DFT results

The reaction C4H12NOSi* + H* → C4H13NOSi at a full inhibitor layer of bis(dimethylamino)dimethylsilane (bound by SiMe2(NMe2)2 + H* → SiC4H12N* + C2H7N; 2.0 per nm²) on amorphous TiO2 with 4.1 OH per nm² (1.46 nm² cell) was studied in transition-state theory on HSE06-D3(BJ)//r²SCAN+rVV10 (remark: r2SCAN+rVV10 missed its lab check on layers' densities and losses; one patch of a glass that a learned potential made), where its Arrhenius activation energy of the gaseous product's desorption step, 250 °C equals 1.42 eV and its 250 °C desorption rate constant of the gaseous product, as log10(k/s⁻¹) equals 6.5.
Within TASK on r²SCAN+rVV10 geometries, V-substituted 2H-MoSe2 (P63/mmc, 12.5% of the Mo sublattice, 2.0×10²¹ dopants/cm³) (layered bulk, neutral dopants in a periodic supercell, undoped r2SCAN+rVV10 lattice parameters, without SOC) (remark: not checked against measurements) is found to have an energy of the conduction valley at 0.25 of the way from K to H relative to the band edge (undoped host) of 0.032 eV, a change on doping in the energy of the conduction valley at 0.25 of the way from K to H relative to the band edge of -0.043 eV, a depth of the valence valley at K below the valence band edge (undoped host) of 0.330 eV and a change on doping in the depth of the valence valley at K below the valence band edge of 0.090 eV.
Within PBE0-D3(BJ) on r²SCAN+rVV10 geometries, the reaction Ti-O + H2O → Ti-OH + H-O of one molecule with one Ti-O bond in amorphous TiSi2O6 network (at a 1.8 Å scissile bond chosen as representative, where the attacked titanium has 5 O ligands and the leaving oxygen binds 1 Si and 1 Ti at 123° to the bond) (remark: a learned potential made the glass) is found to have a calculated zone-centre energy gap of the cell prior to the molecule's arrival of 5.93 eV and a calculated supercell band gap at Γ with the unreacted molecule nearby of 5.88 eV.
Within r²SCAN+rVV10//rev-vdW-DF2, the reaction Ti(CH3CH(CH3)O)2* → Ti(CH3CH(CH3)O)(CH3C(CH3)O)* + H* on Si-terminated C54-TiSi2(111) (remark: this method puts whole depositions too far uphill) is found to have a reaction energy with each species adsorbed separately of 0.43 eV.
The reaction O-H* + Hf(NMe2)4 → O-Hf(NMe2)3* + HNMe2 (Hf(NMe2)4 = tetrakis(dimethylamido)hafnium) at a full inhibitor layer of hexanethiol (bound by HexSH + OH* → C6H13S* + H2O; 4.2 per nm²), less one molecule per cell, on amorphous HfO2 with 6.7 OH per nm² (1.19 nm² cell) was studied in r²SCAN+rVV10 (remark: an unconfirmed saddle; one patch of a glass that a learned potential made), where its TS bond length of the reacting H–N pair equals 1.38 Å, its TS bond length of the reacting Hf–O pair equals 3.62 Å, its TS bond length of the reacting O–H pair equals 1.13 Å and its TS bond length of the reacting Hf–N pair equals 2.20 Å.
perovskite-type KNbO3 ((001) film at +3% biaxial strain, space group Amm2, pseudocubic axes a ≤ b, single domain at 0 K and fixed strain) was studied in DFT-LDA (remark: the same calculation in r2SCAN+rVV10 missed its lab check; the cell is polar, so this may be a frozen ferroelectric's response), where its out-of-plane dielectric constant between fields of ±1 MV/cm equals 49.8, its induced out-of-plane polarisation at a field of 1 MV/cm equals 4.32 μC/cm² and its stored energy density at an out-of-plane field of 1 MV/cm equals 2.16 J/cm³.
Within HISS, an interstitial N2 molecule in amorphous In-Ga-Zn oxide (In:Ga:Zn = 1:1:4) (at a site beside a void where it rests at charge 0 as an N2 molecule, with N bonded to Zn at 2.34 Å, and N bonded to no metal, Fermi level at the conduction band minimum, against N2 gas) (remark: a learned potential made the glass; not checked against measurements; without dispersion; one site in one model) is found to have an energy of formation for charge state 0 of 1.31 eV.
Within r²SCAN, GaN in P63mc (wurtzite structure, in shear on (11-22) along [11-2-3], other stresses relaxed) is found to have a stored elastic energy under 21% shear deformation of 187.3 meV per atom, a stored elastic energy under 23.2% shear deformation of 223.5 meV per atom, a stored elastic energy under 24.5% shear deformation of 245.0 meV per atom, a stored elastic energy under 26.2% shear deformation of 274.6 meV per atom and a stored elastic energy under 28% shear deformation of 304.5 meV per atom.
Within DFT-LDA, Ge-alloyed anatase TiO2 with 4 Ge on the Ti sublattice per 8 formula units (one SQS realization, zero-stress geometry, s.g. P2221, axes in the parent anatase setting with a ≤ b) (remark: the same calculation in r2SCAN+rVV10 missed its lab check) is found to have a soft-mode wavenumber along a of 295 cm⁻¹, a soft phonon frequency for polarization along b of 295 cm⁻¹, a soft-mode frequency (E ∥ c) of 438 cm⁻¹, a fractional soft-mode contribution to ε_ion along a of 0.18, a relative weight of the soft mode in the phonon part of the permittivity (E ∥ b) of 0.18 and a relative contribution of the soft mode to the lattice dielectric constant along c of 0.81.
Within RPBE, S diffusion along the coincidence interface of Cu(111) with β-Si3N4(0001) (matched at 9:1 surface cells, rotated by 0°, Si3N4 strained by -0.3% and -0.3%) (remark: the same calculation in r2SCAN missed its lab check; an idealized interface; may depend on the cell's width) is found to have a migration energy of the S interstitial or interstitialcy along [-101] of 1.09 eV and a migration energy of the S interstitial or interstitialcy along [1-21] of 1.09 eV.
Within GGA-PBEsol, Pd_4/θ-TaN(0001)-Ta (clean surface, Ta-terminated) (minimum-energy surface-parallel geometry) is found to have a smallest Pd-Pd separation within the cluster of 2.85 Å, a distance to the nearest surface Ta atom of 2.57 Å, a net atomic charge summed over the cluster, Bader method of -2.63 e, a sum of the Hirshfeld spin moments of the cluster atoms of 0.0 Bohr magnetons and an adhesion energy of the cluster to the support, without cluster relaxation energy (positive = attractive) of 18.86 eV.
The reaction N-H* + Ru(PhEt)(Et-chd) → N-Ru(PhEt)(Et-chd·H)* (Ru(PhEt)(Et-chd) = (1-ethyl-1,4-cyclohexadiene)(ethylbenzene)ruthenium) on amorphous Si3N4 with 4.3 NH2 and 4.3 NH per nm² (1.16 nm² cell) was studied in optB88-vdW//r²SCAN+rVV10 (remark: r2SCAN+rVV10 missed its lab check on barriers; a lower path may exist; crowded by its periodic images; its edge-sharing tetrahedra may be unusually reactive; one patch of a glass that a learned potential made; the slab has a lower form), where its surface reaction barrier starting from the adsorbed state equals 1.61 eV.
Within scalar-relativistic LDA, an isolated pair of neutral Cr and Br atoms (lowest electronic state found, relative to the separate atoms) (remark: not checked against measurements) is found to have an energy relative to the separated atoms at R = 0.6 Å of 779.0 eV, an energy relative to the separated atoms at R = 0.7 Å of 471.0 eV, an energy relative to the separated atoms at R = 0.8 Å of 289.9 eV, an energy relative to the separated atoms at R = 0.9 Å of 178.5 eV, an energy relative to the separated atoms at R = 1 Å of 111.2 eV and an energy relative to the separated atoms at R = 1.1 Å of 70.83 eV.
Al at the Mo(110)/TiN(111) coincidence interface with Ti-terminated TiN (area per solute 0.98 nm², supercell with 14:13 surface cells, rotation angle 0.8°, in-plane strains in TiN of 0.2% and -2.7%) was studied in r²SCAN (remark: not checked against measurements; an idealized interface, with no sites tried inside the TiN), where its solute segregation energy to the lowest-energy site from a substitutional site in bulk Mo (negative if bound) equals -0.13 eV.
Within r²SCAN+rVV10, zb-GaN:Ca,Si with Ca on 4.17% and Si on 4.17% of cation sites (fully relaxed, single Ga44Ca2Si2N48 SQS) (remark: not checked against measurements) is found to have a cell length a of 4.505 Å.
Within r²SCAN+rVV10, a lone Ru adatom on a single pseudomorphic Ru layer supported on Ir(111) (remark: the added element's arrangement is assumed) is found to have a shortest interatomic distance to Ru at the equilibrium adsorption site (lowest in energy) of 2.36 Å, a height above the topmost atom of the clean surface at the most stable adsorption site of 1.66 Å, a net atomic charge from Bader analysis at the most stable site of -0.03 e, an adatom local spin magnetic moment, magnitude, by Hirshfeld analysis at the energetically most favorable site of 0.67 Bohr magnetons and an energy in the hcp hollow less that in the fcc hollow of -0.334 eV.
gaseous Nb(OEt) (name: ethoxoniobium) was studied in B2GP-PLYP-D3(BJ)//ωB97X-D3(BJ) (remark: not checked against measurements; spin-contaminated), where its VEA equals 0.57 eV, its adiabatic electron affinity (EA_a) equals 0.61 eV and its first VDE of the corresponding monoanion equals 0.64 eV.
An In atom (bonded to 5 O; 2.82 Å from the defect) at an O vacancy (charge +2; the missing O was bonded to 2 In and 1 Zn; nearest metals In at 2.3 Å, In at 2.4 Å, Zn at 2.8 Å, In at 2.8 Å and In at 3.1 Å) in amorphous In-Ga-Zn oxide (In:Ga:Zn = 2:1:2) was studied in r²SCAN (remark: not checked against measurements; a learned potential made the glass; without the cell's charged background, about 0.2 eV higher per unit of positive charge; with the core hole its sign may differ), where its In 1s BE shift (initial state only) vs. mean In BE of the defect-free film equals 0.31 eV and its ΔEB(In 1s, initial state) with respect to the same site in the defect-free cell equals 0.03 eV.
Within RPBE on r²SCAN+rVV10 geometries, one potassium atom on a suspended hexagonal BN single layer with a four-atom nanopore centred on a missing N site, its three neighbours also missing (remark: the same calculation in r2SCAN+rVV10 missed its lab check) is found to have an E_ads at the most favorable site, referenced to the isolated atom, positive for binding of 2.79 eV, a transition-state energy relative to the isolated atom, for passage through the sheet of -2.08 eV, an energy at the most stable site relative to an adatom on the pristine sheet of -2.86 eV and an energy difference between the penetration transition state and an adatom on the pristine sheet, positive if the transition state is higher of -2.16 eV.
Within ωB97M-V//ωB97X-D3(BJ), the gas-phase dissociation ZrCl3(NMe2)⁻ → ZrCl2(NMe2)⁻ + Cl (remark: not checked against measurements) is found to have a fragmentation energy at 0 K of 5.26 eV.
Within RPBE//PBE0-D3(BJ), the gas-phase reaction Ni(PF3)4 → Ni(PF3)3 + PF3 (remark: the same calculation in ωB97M-V missed its lab check) is found to have an enthalpy of reaction at 298 K of 95.1 kJ mol⁻¹.
the aqueous Si(SiH3)3–Cl + F⁻ reaction (Si–Cl scission, cluster model of Si after halogen etching) (2 additional explicit H₂O, etchant at 1 mol L⁻¹, associative reaction path) was studied in PBE0-D3(BJ)/SMD//B3LYP-D4 (remark: this method missed its lab check), where its Gibbs free energy of association of the separated reactants into the reactant complex at 25 °C equals 31.2 kJ mol⁻¹, its Gibbs free energy of the intermediate (adduct) relative to the separated reactants at 25 °C equals -25.8 kJ mol⁻¹ and its Gibbs free energy change from the separated reactants to the product complex at 25 °C equals -39.2 kJ mol⁻¹.
the Ge(GeH3)Cl2⁺ + Cl + 2e⁻ channel in electron ionization of gaseous Ge(GeH3)Cl3 was studied in r²SCAN-D4//ωB97X-D3(BJ) (remark: not checked against measurements), where its thermochemical onset at 0 K equals 11.36 eV.
Within PBEsol ΔSCF on r²SCAN+rVV10 geometries, a C atom (in C8H21HfN2O; bonded to 3 H and C; one of 4 alike) of the adsorbed product of the step O-Hf(NEt2)3* + H2O → O-Hf(NEt2)2(OH)* + HNEt2 (earlier: Hf(NEt2)4 binds at O-H and loses NEt2 as HNEt2) on SiO2(101) (α-cristobalite, single SiOH: 4.9 nm⁻²) (adsorption density 0.61 nm⁻²) (remark: its lab check passed, but had no case like this; the product may have lower forms) is found to have an EB(C 1s) (adsorbate-free surface E_vac = 0, calibrated to one experimental line) of 289.96 eV.